Crystal; Space group; Functional; Formation enthalpy [eV atom⁻¹]
Ti2RuSi; No. 36; r2SCAN; -0.65